Relaxed structures from a DFT study of Ge on Y's site next to Zr on Y's site in Y2O3 (Ia-3)

They can include metastable forms and reference structures, such as a clean host or a free molecule. Learned potentials proposed many of the starting structures, and made any amorphous part.

A periodic cell (GeO96Y62Zr), relaxed in HSE06:
160
Lattice="0 -10.5872 -10.5872 10.5872 0 10.5872 -10.5872 -10.5872 0" pbc="T T T"
O -1.603 -11.863 -9.424
O -4.121 -14.273 -9.316
O -6.57 -17.048 -8.989
Y -0.333 -10.548 -7.956
Y -7.971 -18.53 -7.946
Y -4.945 -15.884 -7.945
Y -2.629 -13.233 -7.939
O -6.561 -14.724 -6.907
O -4.012 -11.746 -6.903
O 1.257 -9.418 -6.88
O -6.476 -19.499 -6.594
O -4.137 -17.476 -6.558
O -1.127 -12.186 -6.573
O -8.997 -17.144 -6.459
O -3.68 -14.613 -6.454
O -1.616 -9.303 -6.457
Y -5.285 -13.237 -5.65
Y -0.009 -7.931 -5.63
Y -2.65 -16.233 -5.288
Y -7.938 -15.537 -5.304
Y -2.64 -10.929 -5.301
Y 2.658 -10.226 -5.278
Y -5.305 -18.523 -4.95
Y -0.002 -13.221 -4.936
O -3.687 -19.909 -4.142
O -6.904 -17.141 -4.128
O -1.601 -14.612 -4.134
O 1.59 -11.852 -4.125
O -3.68 -9.316 -4.135
O -1.157 -17.492 -4.018
O -6.436 -14.278 -4.03
O -4.139 -12.186 -4.03
O 1.137 -8.958 -3.995
O -1.165 -6.883 -4.018
O -4.022 -17.046 -3.678
O -9.311 -14.723 -3.696
O 1.269 -14.728 -3.675
O -1.273 -11.748 -3.693
O 4.023 -9.393 -3.664
Y -7.925 -13.236 -2.665
Y 2.653 -13.229 -2.655
Y -4.946 -10.577 -2.654
Y 5.64 -10.587 -2.662
Y -2.64 -18.54 -2.647
Y -5.639 -15.88 -2.643
Y -0.348 -15.892 -2.639
Y -2.655 -13.236 -2.65
Y 0.34 -10.581 -2.641
Y -2.646 -7.931 -2.643
Y 2.637 -7.926 -2.636
Y -0.341 -5.283 -2.641
O -1.236 -20.03 -1.598
O 1.274 -17.079 -1.612
O -4.027 -14.717 -1.611
O -6.629 -11.673 -1.606
O 4.028 -11.748 -1.613
O -1.283 -9.428 -1.596
O 1.269 -6.431 -1.579
O -1.164 -14.281 -1.275
O -9.331 -12.196 -1.26
O 1.161 -12.196 -1.273
O -4.144 -8.973 -1.271
O 6.46 -8.984 -1.272
O 4.128 -6.882 -1.253
O -6.908 -14.597 -1.155
O 3.696 -14.612 -1.16
O -3.705 -11.851 -1.174
O 6.899 -11.851 -1.157
O -1.601 -6.55 -1.157
O -1.11 -3.652 -1.248
O -1.597 -17.166 -1.144
O 1.598 -9.314 -1.148
Y 0.016 -18.556 -0.341
Y -5.315 -13.203 -0.342
Y 5.302 -13.234 -0.348
Y -0.009 -7.941 -0.343
Y 2.644 -16.231 -0.005
Y -2.658 -15.534 -0.007
Zr -7.909 -10.925 0.013
Y 2.646 -10.939 -0.005
Y -2.674 -10.239 0.01
Y 7.942 -10.24 0.005
Y 2.656 -5.627 0.022
Y -2.626 -4.934 0.011
Y -0.005 -13.235 0.34
Y 5.289 -7.944 0.345
Y -5.306 -7.947 0.351
Y 0.053 -2.596 0.373
O -6.432 -11.955 1.074
O -1.612 -11.858 1.148
O -7.01 -9.328 1.071
O 1.601 -14.611 1.15
O 3.689 -9.326 1.155
O -3.688 -6.562 1.155
O 6.872 -6.545 1.162
O 1.141 -17.474 1.259
O -4.168 -14.259 1.261
O 4.137 -12.197 1.264
O -1.179 -8.982 1.273
O 9.403 -8.954 1.271
O 1.155 -6.905 1.273
O 1.648 -4.012 1.296
O 1.201 -0.798 1.262
O -1.281 -14.726 1.591
O 1.267 -11.748 1.599
O -4.068 -9.421 1.613
O 6.56 -9.424 1.603
O 4.012 -6.467 1.611
O -1.24 -4.126 1.61
Y 0.335 -15.877 2.64
Y -2.659 -13.236 2.641
Y 2.646 -13.237 2.639
Y -0.355 -10.596 2.64
Y 4.951 -10.594 2.64
Y 2.643 -7.959 2.648
Y 7.927 -7.924 2.648
Y 5.611 -5.28 2.631
Y -5.691 -10.63 2.677
Y -2.674 -7.959 2.656
Y 0.319 -5.348 2.656
Ge 2.485 -2.947 2.836
O 3.886 -4.123 3.641
O -3.989 -11.748 3.653
O 1.265 -9.448 3.693
O -1.283 -6.48 3.699
O 9.305 -6.44 3.693
O 1.161 -14.276 4.016
O -1.154 -12.206 4.018
O 4.137 -8.991 4.016
O 6.43 -6.883 4.016
O 1.144 -3.78 4.048
O 3.694 -11.862 4.128
O -1.608 -9.332 4.134
O 6.864 -4.036 4.112
O 1.599 -6.604 4.151
O 3.914 -1.112 4.381
Y -0.008 -7.968 4.96
Y 5.286 -2.624 4.972
Y -2.646 -10.947 5.285
Y 2.653 -10.25 5.286
Y 7.928 -5.627 5.291
Y 2.63 -4.995 5.336
Y 0.003 -13.238 5.633
Y 5.301 -7.945 5.632
O 1.611 -11.866 6.444
O 3.697 -6.584 6.464
O 8.98 -4.017 6.457
O 1.164 -8.997 6.584
O 4.13 -3.722 6.559
O 6.481 -1.618 6.572
O -1.247 -11.744 6.902
O 4.035 -9.434 6.877
O 6.563 -6.454 6.894
Y 0.38 -10.612 7.948
Y 2.676 -7.963 7.946
Y 4.961 -5.296 7.949
Y 7.961 -2.634 7.954
O 6.585 -4.134 8.986
O 4.141 -6.896 9.317
O 1.706 -9.389 9.452

A periodic cell (GeO96Y62Zr, charge -1, net moment 1 μB), relaxed in HSE06:
160
Lattice="0 -10.5872 -10.5872 10.5872 0 10.5872 -10.5872 -10.5872 0" pbc="T T T"
O -1.601 -11.868 -9.433
O -4.145 -14.277 -9.318
O -6.558 -17.01 -8.988
Y -7.915 -18.578 -7.966
Y -4.948 -15.893 -7.931
Y -2.661 -13.243 -7.937
Y -0.378 -10.589 -7.918
O -6.564 -14.723 -6.89
O -4.03 -11.747 -6.905
O 1.22 -9.424 -6.928
O -1.181 -12.2 -6.557
O -4.11 -17.471 -6.547
O -9.025 -17.124 -6.454
O -1.631 -9.316 -6.451
O -6.647 -19.332 -6.409
O -3.688 -14.606 -6.443
Y 0 -7.928 -5.652
Y -5.302 -13.237 -5.638
Y 2.665 -10.221 -5.382
Y -2.647 -16.224 -5.274
Y -7.949 -15.541 -5.291
Y -2.659 -10.937 -5.289
Y -5.319 -18.523 -4.95
Y 0.013 -13.213 -4.953
O -3.678 -19.901 -4.122
O -6.904 -17.123 -4.098
O -1.574 -14.613 -4.146
O 1.589 -11.843 -4.114
O -3.692 -9.315 -4.127
O -1.151 -17.491 -4.012
O -6.457 -14.259 -4.021
O -4.136 -12.196 -4.036
O 1.159 -8.974 -4.044
O -1.176 -6.889 -4.03
O -4.01 -17.021 -3.667
O -9.324 -14.713 -3.681
O 1.284 -14.723 -3.713
O -1.267 -11.744 -3.701
O 4.024 -9.448 -3.667
Y -0.328 -15.889 -2.651
Y -2.639 -13.245 -2.66
Y 2.651 -13.214 -2.67
Y 0.357 -10.579 -2.664
Y 5.639 -10.582 -2.655
Y 2.648 -7.944 -2.659
Y -0.351 -5.294 -2.651
Y -2.65 -18.525 -2.642
Y -5.645 -15.873 -2.637
Y -7.929 -13.236 -2.616
Y -4.936 -10.596 -2.632
Y -2.651 -7.942 -2.64
O -1.283 -20.027 -1.603
O 1.284 -17.057 -1.615
O -4.014 -14.717 -1.595
O 4.03 -11.752 -1.605
O -6.541 -11.729 -1.557
O -1.271 -9.428 -1.608
O 1.266 -6.443 -1.597
O -1.139 -14.287 -1.28
O 1.171 -12.193 -1.275
O 6.45 -8.987 -1.264
O 4.128 -6.905 -1.257
O -1.168 -3.688 -1.269
O -1.588 -17.158 -1.16
O -6.898 -14.637 -1.191
O 3.679 -14.607 -1.181
O -9.429 -12.205 -1.221
O -3.632 -11.859 -1.23
O 6.897 -11.866 -1.167
O 1.605 -9.318 -1.162
O -4.132 -8.995 -1.244
O -1.609 -6.562 -1.16
Y 5.286 -13.24 -0.353
Y 0.011 -18.541 -0.341
Y -5.259 -13.22 -0.304
Y -0.001 -7.945 -0.349
Y 2.648 -16.233 0.004
Y -2.631 -15.547 -0.008
Y 2.65 -10.936 -0.006
Y -2.649 -10.275 0.003
Y 7.937 -10.247 -0.003
Y 2.655 -5.621 0.006
Y -2.662 -4.953 -0.001
Y -7.914 -10.979 0.085
Y 0.021 -13.238 0.337
Y 5.286 -7.946 0.344
Y -5.329 -7.951 0.358
Y -0.009 -2.672 0.369
O -7.027 -9.187 0.95
O -6.863 -12.757 1.127
O -1.545 -11.854 1.146
O 1.62 -14.604 1.158
O 3.683 -9.322 1.162
O -3.677 -6.559 1.176
O 6.893 -6.575 1.15
O 1.577 -4.041 1.234
O 1.128 -17.451 1.253
O -4.109 -14.33 1.259
O 4.141 -12.193 1.266
O -1.144 -8.981 1.276
O 9.417 -8.99 1.271
O 1.157 -6.904 1.274
O -1.268 -14.707 1.596
O 1.289 -11.74 1.607
O 6.558 -9.436 1.606
O 4.019 -6.464 1.605
O -1.288 -4.154 1.609
O -3.957 -9.381 1.679
O 1.262 -1.251 1.756
Ge -4.981 -10.906 2.184
Y 0.346 -15.881 2.646
Y -2.661 -13.21 2.588
Y 2.651 -13.238 2.648
Y -0.334 -10.585 2.648
Y 4.942 -10.59 2.647
Y 2.645 -7.946 2.645
Y 7.929 -7.937 2.644
Y 5.625 -5.285 2.623
Y -2.615 -7.903 2.672
Y 0.342 -5.309 2.652
Zr 2.602 -2.652 2.662
O 3.946 -4.104 3.588
O -4.005 -11.669 3.682
O 1.28 -9.43 3.7
O -1.254 -6.443 3.723
O 9.288 -6.438 3.68
O 1.162 -14.256 4.026
O -1.169 -12.186 4.019
O 4.136 -8.984 4.026
O 6.431 -6.884 4.018
O 1.168 -3.67 3.984
O 3.686 -11.855 4.136
O -1.58 -9.308 4.149
O 1.611 -6.561 4.137
O 6.84 -3.987 4.121
O 3.408 -1.486 4.146
Y 5.225 -2.595 4.892
Y 0.015 -7.942 4.969
Y -2.636 -10.91 5.307
Y 2.65 -10.245 5.306
Y 7.919 -5.621 5.281
Y 2.647 -4.942 5.282
Y 0 -13.228 5.64
Y 5.289 -7.942 5.644
O 3.677 -6.567 6.447
O 8.975 -4.02 6.442
O 1.607 -11.857 6.473
O 4.143 -3.687 6.517
O 6.427 -1.601 6.527
O 1.168 -8.99 6.576
O -1.278 -11.75 6.904
O 4.031 -9.437 6.9
O 6.557 -6.451 6.892
Y 4.937 -5.291 7.926
Y 7.925 -2.65 7.925
Y 0.353 -10.599 7.969
Y 2.66 -7.973 7.976
O 6.555 -4.138 8.974
O 4.156 -6.883 9.307
O 1.571 -9.359 9.422

A periodic cell (GeO96Y62Zr, charge -2), relaxed in HSE06:
160
Lattice="0 -10.5872 -10.5872 10.5872 0 10.5872 -10.5872 -10.5872 0" pbc="T T T"
O -1.597 -11.869 -9.434
O -4.143 -14.267 -9.315
O -6.562 -16.99 -8.984
Y -7.927 -18.563 -7.971
Y -4.947 -15.891 -7.928
Y -2.657 -13.242 -7.937
Y -0.375 -10.589 -7.919
O -6.563 -14.723 -6.882
O -4.028 -11.747 -6.91
O 1.213 -9.421 -6.932
O -1.177 -12.199 -6.56
O -4.115 -17.465 -6.54
O -9.045 -17.107 -6.45
O -1.629 -9.318 -6.452
O -6.714 -19.245 -6.357
O -3.684 -14.603 -6.442
Y -5.301 -13.237 -5.639
Y -0.002 -7.923 -5.649
Y 2.665 -10.213 -5.385
Y -2.645 -16.226 -5.277
Y -7.952 -15.54 -5.285
Y -2.656 -10.938 -5.29
Y 0.022 -13.208 -4.955
Y -5.324 -18.511 -4.939
O -1.562 -14.618 -4.16
O -3.682 -19.902 -4.12
O -6.907 -17.109 -4.076
O -4.132 -12.199 -4.053
O 1.579 -11.834 -4.099
O -3.69 -9.317 -4.133
O -1.152 -17.495 -4.015
O -6.455 -14.251 -4.017
O 1.155 -8.971 -4.04
O -1.177 -6.888 -4.027
O -4.008 -17.015 -3.66
O -9.325 -14.71 -3.678
O 1.288 -14.72 -3.713
O -1.265 -11.746 -3.711
O 4.024 -9.449 -3.657
Y -0.324 -15.891 -2.656
Y -2.635 -13.251 -2.671
Y 2.654 -13.207 -2.675
Y 0.345 -10.577 -2.654
Y 5.641 -10.582 -2.654
Y 2.644 -7.942 -2.653
Y -0.352 -5.296 -2.65
Y -2.649 -18.528 -2.644
Y -5.645 -15.858 -2.62
Y -7.92 -13.234 -2.601
Y -4.93 -10.6 -2.637
Y -2.652 -7.954 -2.627
O -1.286 -20.031 -1.605
O 1.285 -17.059 -1.617
O -4.003 -14.71 -1.596
O 4.034 -11.751 -1.602
O -1.276 -9.422 -1.612
O 1.261 -6.446 -1.593
O -6.536 -11.718 -1.55
O -1.129 -14.293 -1.292
O 1.179 -12.192 -1.274
O -3.611 -11.856 -1.284
O -4.154 -8.992 -1.256
O 6.452 -8.988 -1.262
O 4.13 -6.907 -1.251
O -1.161 -3.687 -1.266
O -1.583 -17.165 -1.166
O -6.91 -14.639 -1.188
O 3.677 -14.601 -1.177
O -9.423 -12.2 -1.213
O 6.9 -11.866 -1.159
O 1.603 -9.319 -1.155
O -1.614 -6.559 -1.157
Y 5.287 -13.24 -0.353
Y 0.014 -18.542 -0.343
Y -5.21 -13.173 -0.267
Y -0.02 -7.958 -0.344
Y 2.647 -16.231 0.005
Y -2.625 -15.555 -0.007
Y 2.651 -10.938 -0.006
Y 7.939 -10.247 -0.003
Y 2.655 -5.62 0.008
Y -2.661 -4.948 0.002
Y -7.898 -10.969 0.101
Y -2.721 -10.314 0.066
Y 0.024 -13.242 0.335
Y 5.287 -7.949 0.346
Y -5.331 -7.948 0.361
Y 0 -2.671 0.371
O -7.093 -9.112 0.889
O -6.859 -12.761 1.136
O -1.489 -11.848 1.131
O 6.9 -6.596 1.146
O 1.627 -14.602 1.165
O -4.115 -14.387 1.248
O 3.685 -9.326 1.163
O -3.678 -6.533 1.181
O 1.575 -4.042 1.237
O 1.109 -17.433 1.254
O 4.148 -12.195 1.268
O -1.145 -8.98 1.289
O 9.42 -8.993 1.269
O 1.155 -6.909 1.276
O -1.271 -14.704 1.575
O 1.31 -11.739 1.613
O 6.559 -9.444 1.607
O -3.97 -9.319 1.647
O 4.018 -6.473 1.606
O -1.286 -4.15 1.611
O 1.264 -1.251 1.759
Ge -5.017 -10.924 2.178
Y -2.732 -13.137 2.532
Y 0.328 -15.863 2.646
Y 2.653 -13.239 2.65
Y -0.326 -10.589 2.647
Y 4.942 -10.591 2.648
Y 2.644 -7.946 2.644
Y 7.93 -7.941 2.645
Y 5.628 -5.293 2.626
Y -2.629 -7.913 2.665
Y 0.34 -5.313 2.653
Zr 2.608 -2.65 2.673
O 3.942 -4.113 3.581
O -3.994 -11.722 3.743
O 1.284 -9.429 3.703
O -1.255 -6.441 3.725
O 9.28 -6.44 3.679
O 1.165 -14.248 4.028
O -1.16 -12.172 4.016
O 4.137 -8.985 4.026
O 6.433 -6.901 4.018
O 1.161 -3.68 3.984
O 3.689 -11.854 4.138
O 1.612 -6.563 4.137
O 6.821 -4.006 4.119
O -1.582 -9.306 4.153
O 3.352 -1.532 4.212
Y 5.233 -2.592 4.894
Y 0.011 -7.945 4.965
Y -2.64 -10.92 5.299
Y 2.649 -10.244 5.308
Y 7.912 -5.614 5.276
Y 2.651 -4.94 5.28
Y -0.006 -13.223 5.634
Y 5.291 -7.942 5.646
O 3.675 -6.57 6.444
O 8.973 -4.019 6.444
O 1.607 -11.856 6.474
O 4.143 -3.696 6.524
O 1.168 -8.988 6.574
O 6.423 -1.61 6.553
O -1.278 -11.756 6.909
O 4.03 -9.437 6.896
O 6.555 -6.45 6.89
Y 4.938 -5.29 7.925
Y 7.927 -2.649 7.927
Y 0.355 -10.602 7.968
Y 2.665 -7.978 7.982
O 6.556 -4.137 8.978
O 4.154 -6.867 9.3
O 1.56 -9.363 9.41

A periodic cell (GeO96Y62Zr), relaxed in DD-r2SCAN (26.7% exact exchange):
160
Lattice="0 -10.5661 -10.5661 10.5661 0 10.5661 -10.5661 -10.5661 0" pbc="T T T"
O -1.6 -11.842 -9.405
O -4.109 -14.245 -9.297
O -6.556 -17.012 -8.972
Y -7.955 -18.493 -7.932
Y -4.936 -15.853 -7.929
Y -2.621 -13.208 -7.922
Y -0.329 -10.525 -7.939
O -6.546 -14.695 -6.893
O -4.002 -11.724 -6.891
O 1.254 -9.396 -6.865
O -6.465 -19.452 -6.581
O -1.123 -12.164 -6.56
O -4.129 -17.441 -6.543
O -8.979 -17.109 -6.447
O -3.671 -14.586 -6.441
O -1.615 -9.283 -6.443
Y -5.273 -13.212 -5.637
Y -0.009 -7.913 -5.617
Y -2.645 -16.2 -5.275
Y -7.921 -15.509 -5.294
Y -2.633 -10.906 -5.29
Y 2.651 -10.202 -5.264
Y -5.296 -18.486 -4.94
Y -0.001 -13.196 -4.928
O -3.679 -19.871 -4.134
O -6.891 -17.105 -4.116
O -1.596 -14.585 -4.125
O 1.586 -11.828 -4.117
O -3.671 -9.298 -4.126
O -1.155 -17.46 -4.009
O -6.421 -14.25 -4.022
O -4.129 -12.163 -4.023
O 1.132 -8.937 -3.984
O -1.164 -6.868 -4.01
O -4.014 -17.013 -3.668
O -9.291 -14.695 -3.689
O 1.268 -14.701 -3.668
O -1.27 -11.725 -3.684
O 4.014 -9.37 -3.651
Y -7.906 -13.21 -2.663
Y 2.65 -13.202 -2.652
Y 5.626 -10.568 -2.659
Y -2.635 -18.506 -2.64
Y -0.345 -15.862 -2.632
Y -5.626 -15.848 -2.635
Y -2.649 -13.21 -2.644
Y -4.936 -10.556 -2.649
Y 0.338 -10.56 -2.634
Y -2.64 -7.916 -2.637
Y 2.631 -7.907 -2.627
Y -0.337 -5.271 -2.635
O -1.233 -19.994 -1.594
O 1.272 -17.047 -1.61
O -4.02 -14.687 -1.607
O 4.021 -11.727 -1.611
O -6.613 -11.649 -1.606
O -1.28 -9.409 -1.591
O 1.267 -6.414 -1.571
O -1.162 -14.255 -1.272
O -9.308 -12.176 -1.258
O 1.16 -12.173 -1.272
O -4.135 -8.956 -1.268
O 6.446 -8.967 -1.269
O -6.897 -14.566 -1.15
O 3.69 -14.583 -1.16
O -3.696 -11.828 -1.172
O 6.886 -11.827 -1.155
O 4.117 -6.864 -1.245
O -1.597 -6.536 -1.155
O -1.102 -3.643 -1.242
O -1.593 -17.135 -1.14
O 1.594 -9.296 -1.143
Y 0.019 -18.524 -0.338
Y -5.305 -13.175 -0.338
Y 5.293 -13.209 -0.346
Y -0.01 -7.925 -0.339
Y 2.639 -16.197 -0.007
Y -2.653 -15.507 -0.007
Zr -7.889 -10.897 0.009
Y 2.642 -10.918 -0.007
Y -2.669 -10.221 0.011
Y 7.926 -10.223 0.006
Y 2.653 -5.61 0.028
Y -2.617 -4.926 0.012
Y -0.005 -13.21 0.336
Y -5.295 -7.931 0.35
Y 5.278 -7.93 0.343
Y 0.059 -2.586 0.375
O 1.599 -14.583 1.147
O -6.42 -11.928 1.07
O -1.608 -11.836 1.144
O -6.994 -9.306 1.068
O 3.681 -9.309 1.153
O -3.677 -6.55 1.154
O 6.854 -6.53 1.161
O 1.186 -0.769 1.238
O 1.14 -17.44 1.255
O -4.16 -14.231 1.258
O 4.13 -12.174 1.26
O -1.176 -8.964 1.271
O 9.382 -8.935 1.269
O 1.153 -6.888 1.27
O 1.668 -3.992 1.33
O -1.278 -14.698 1.587
O 1.266 -11.726 1.595
O -4.061 -9.404 1.612
O 6.546 -9.405 1.6
O 4.002 -6.456 1.611
O -1.228 -4.118 1.606
Y 0.333 -15.845 2.634
Y -2.653 -13.212 2.634
Y 2.642 -13.212 2.633
Y -0.353 -10.577 2.635
Y 4.944 -10.574 2.634
Y 2.637 -7.947 2.642
Y 7.91 -7.906 2.642
Y 5.591 -5.265 2.625
Y -5.68 -10.609 2.676
Y -2.671 -7.947 2.653
Y 0.313 -5.346 2.656
Ge 2.449 -2.947 2.849
O -3.976 -11.727 3.641
O 3.853 -4.096 3.616
O 1.262 -9.432 3.685
O -1.282 -6.471 3.694
O 9.285 -6.425 3.686
O 1.16 -14.248 4.007
O -1.151 -12.185 4.009
O 4.129 -8.974 4.008
O 6.413 -6.867 4.007
O 1.137 -3.787 4.045
O 3.688 -11.84 4.119
O -1.604 -9.316 4.126
O 1.597 -6.596 4.145
O 6.846 -4.031 4.102
O 3.935 -1.086 4.404
Y -0.009 -7.957 4.955
Y 5.277 -2.618 4.965
Y -2.641 -10.926 5.274
Y 2.649 -10.233 5.276
Y 7.911 -5.613 5.281
Y 2.625 -4.991 5.327
Y 0.004 -13.213 5.619
Y 5.292 -7.932 5.617
O 1.61 -11.843 6.43
O 3.692 -6.573 6.45
O 8.962 -4.009 6.444
O 4.122 -3.72 6.541
O 1.163 -8.982 6.571
O 6.472 -1.619 6.56
O -1.242 -11.721 6.888
O 4.029 -9.416 6.863
O 6.55 -6.443 6.88
Y 0.379 -10.594 7.932
Y 2.672 -7.948 7.929
Y 4.955 -5.287 7.933
Y 7.949 -2.629 7.941
O 6.575 -4.127 8.968
O 4.134 -6.883 9.298
O 1.706 -9.37 9.428

A periodic cell (GeO96Y62Zr, charge -1, net moment 1 μB), relaxed in DD-r2SCAN (26.7% exact exchange):
160
Lattice="0 -10.5661 -10.5661 10.5661 0 10.5661 -10.5661 -10.5661 0" pbc="T T T"
O -1.598 -11.845 -9.414
O -4.136 -14.25 -9.299
O -6.544 -16.974 -8.968
Y -7.9 -18.538 -7.95
Y -4.939 -15.861 -7.913
Y -2.654 -13.217 -7.921
Y -0.375 -10.568 -7.903
O -6.549 -14.693 -6.876
O -4.021 -11.723 -6.891
O 1.217 -9.404 -6.915
O -4.1 -17.435 -6.532
O -1.177 -12.176 -6.544
O -6.628 -19.297 -6.4
O -9.004 -17.089 -6.442
O -3.678 -14.577 -6.429
O -1.628 -9.296 -6.438
Y -5.29 -13.21 -5.625
Y 0.001 -7.912 -5.638
Y 2.662 -10.204 -5.374
Y -2.64 -16.189 -5.262
Y -7.931 -15.511 -5.28
Y -2.652 -10.913 -5.278
Y -5.306 -18.487 -4.943
Y 0.016 -13.187 -4.945
O -3.669 -19.861 -4.113
O -6.888 -17.089 -4.091
O -1.568 -14.584 -4.138
O 1.589 -11.818 -4.107
O -3.683 -9.296 -4.117
O -1.147 -17.457 -4.003
O -6.443 -14.23 -4.014
O -4.126 -12.172 -4.028
O 1.157 -8.955 -4.036
O -1.174 -6.875 -4.022
O -4 -16.987 -3.659
O -9.304 -14.682 -3.673
O 1.284 -14.693 -3.705
O -1.262 -11.721 -3.694
O 4.017 -9.43 -3.661
Y -2.631 -13.219 -2.656
Y 2.649 -13.187 -2.666
Y 0.356 -10.558 -2.659
Y 2.644 -7.927 -2.654
Y -2.642 -18.488 -2.635
Y -0.321 -15.858 -2.645
Y -5.629 -15.841 -2.631
Y -7.911 -13.208 -2.61
Y -4.925 -10.576 -2.626
Y 5.627 -10.56 -2.65
Y -2.645 -7.925 -2.633
Y -0.347 -5.283 -2.646
O -1.279 -19.988 -1.6
O 1.284 -17.025 -1.611
O -4.004 -14.688 -1.592
O -6.526 -11.704 -1.553
O 4.024 -11.729 -1.602
O -1.268 -9.409 -1.605
O 1.264 -6.429 -1.593
O -1.134 -14.259 -1.277
O 1.171 -12.168 -1.274
O 6.438 -8.969 -1.261
O 4.121 -6.891 -1.255
O -1.166 -3.681 -1.267
O -1.582 -17.124 -1.157
O -6.881 -14.608 -1.189
O 3.673 -14.578 -1.179
O -9.409 -12.182 -1.218
O -3.62 -11.835 -1.229
O 6.885 -11.843 -1.166
O 1.603 -9.299 -1.16
O -4.121 -8.977 -1.236
O -1.605 -6.549 -1.158
Y 5.277 -13.214 -0.351
Y 0.014 -18.506 -0.338
Y -5.247 -13.192 -0.3
Y 0 -7.928 -0.347
Y 2.645 -16.199 0.004
Y -2.624 -15.518 -0.009
Y 2.646 -10.912 -0.007
Y -2.641 -10.257 0.002
Y 7.922 -10.228 -0.003
Y 2.651 -5.606 0.007
Y -2.656 -4.946 -0.002
Y -7.897 -10.956 0.089
Y 0.024 -13.212 0.334
Y 5.277 -7.93 0.341
Y -5.318 -7.937 0.361
Y -0.009 -2.667 0.365
O -7.023 -9.158 0.942
O -6.863 -12.749 1.114
O -1.538 -11.829 1.143
O 6.88 -6.561 1.147
O 1.618 -14.575 1.156
O 3.677 -9.304 1.159
O -3.668 -6.549 1.175
O 1.571 -4.035 1.234
O 1.126 -17.415 1.252
O -4.099 -14.303 1.256
O 4.135 -12.169 1.264
O -1.143 -8.963 1.273
O 9.399 -8.972 1.268
O 1.155 -6.892 1.271
O -1.264 -14.676 1.593
O 1.289 -11.717 1.604
O 6.546 -9.417 1.603
O 4.012 -6.451 1.602
O -1.285 -4.147 1.607
O -3.952 -9.37 1.689
O 1.257 -1.251 1.753
Ge -4.937 -10.902 2.159
Y 0.345 -15.848 2.641
Y -2.653 -13.184 2.581
Y 2.648 -13.211 2.643
Y -0.329 -10.564 2.643
Y 4.936 -10.569 2.642
Y 2.642 -7.93 2.64
Y 7.914 -7.92 2.639
Y 0.338 -5.301 2.648
Y 5.612 -5.273 2.617
Y -2.609 -7.888 2.67
Zr 2.594 -2.652 2.655
O 3.938 -4.096 3.58
O -4.003 -11.63 3.662
O 1.279 -9.412 3.693
O -1.25 -6.432 3.718
O 9.271 -6.424 3.672
O 1.161 -14.226 4.017
O -1.17 -12.163 4.01
O 4.13 -8.965 4.019
O 6.419 -6.868 4.01
O 1.167 -3.665 3.976
O 3.68 -11.831 4.128
O -1.574 -9.29 4.142
O 1.609 -6.549 4.129
O 6.829 -3.973 4.111
O 3.397 -1.485 4.136
Y 5.213 -2.584 4.879
Y 0.018 -7.927 4.963
Y -2.63 -10.885 5.295
Y 2.647 -10.226 5.296
Y 7.903 -5.605 5.27
Y 2.645 -4.935 5.272
Y 0.002 -13.201 5.626
Y 5.28 -7.926 5.631
O 3.67 -6.555 6.436
O 8.959 -4.011 6.429
O 1.606 -11.834 6.46
O 4.138 -3.678 6.502
O 6.416 -1.597 6.509
O 1.169 -8.972 6.565
O -1.275 -11.726 6.889
O 4.027 -9.419 6.887
O 6.545 -6.437 6.879
Y 4.93 -5.28 7.91
Y 7.91 -2.645 7.907
Y 0.352 -10.58 7.953
Y 2.659 -7.961 7.964
O 6.543 -4.129 8.955
O 4.152 -6.869 9.291
O 1.569 -9.345 9.403
